DFT results

Crystal  Symmetry  Theory  Remark  Result  measured
P2/c Lu2WO6(100) on P63mc ZnO(11-20)  -  r2SCAN+rVV10  -  work of separation 1.46 J/m²; shortest nearest-neighbor distance across the interface 2.04 Å; interfacial dipole shift -1.14 eV  -
R3m RbIO3(11-20) on F-43m ZnSe(110)  -  r2SCAN+rVV10  -  work of separation 0.367 J/m²; shortest nearest-neighbor distance across the interface 2.03 Å; interfacial dipole shift -0.875 eV  -
fcc silver(110)/orthorhombic silver selenate (011) contact, fit 2  -  r2SCAN+rVV10 with HSE06 band edges  this method failed a lab check: a barrier's change between two metals on one substrate  n-type SBH 0.405 eV; p-type SBH 1.63 eV  -
monoclinic Pt6Si5(001)/cubic beryllium sulfide (110) contact, fit 3  -  r2SCAN+rVV10 with HSE06 band edges  this method failed a lab check: a barrier's change between two metals on one substrate  n-type SBH 1.82 eV; p-type SBH 2.26 eV  -
I4/mcm Zr2Si(001) on Fd-3m LiGa(100), fit 2  -  r2SCAN+rVV10  -  work of separation 2.73 J/m²; shortest nearest-neighbor distance across the interface 2.57 Å; contact potential across the interface 0.392 eV  -
Ga2InN3  Cmc21, No. 36  r2SCAN meta-GGA  -  ρ 6.50 g/cc; decomposition energy (negative if stable) 12 meV/atom; atomization energy per atom 4.20 eV/atom  -
P-3m1 PtTe2(0001) on C2/c SrSiO3(11-1), fit 3  -  r2SCAN+rVV10 with HSE06 band edges  this method failed a lab check: a barrier's change between two metals on one substrate  n-type SBH 2.68 eV; p-type SBH 3.78 eV  -
tetragonal Zr9S2(001)/cubic lithium antimonide (100) contact  -  r2SCAN+rVV10 with HSE06 band edges  this method failed a lab check: a barrier's change between two metals on one substrate  n-type SBH -0.00697 eV; p-type SBH 1.04 eV  -
Sn(100) on Al2O3(11−20) (corundum structure)  -  r2SCAN+rVV10 with HSE06 band edges  -  n-type SBH 2.98 eV  -
marcasite-type copper diselenide (010)/rhombohedral RbSmS2(10-14)  -  r2SCAN+rVV10  this method failed a lab check: work of separation  work of separation 0.395 J/m²  -
fcc palladium(111)/hexagonal tungsten mononitride (0001)  -  r2SCAN+rVV10  -  work of separation 6.31 J/m²; shortest nearest-neighbor distance across the interface 2.67 Å; contact potential across the interface -0.0788 eV  -
iridium(001) in contact with β-gallia-structured gallium oxide (010)  -  r2SCAN+rVV10 with HSE06 band edges  -  n-type SBH 1.05 eV  Ir on Ga2O3 (β): Schottky barrier for electrons 1.29 eV (n-type, e-beam evaporated contact, ideality factor 1.45, I-V)